- Heusler Co2NbAl [Fm-3m, No. 225], (1 0 0) surface plane, terminated by NbAl over 2 Co: r2SCAN E_vac − EF 4.18 eV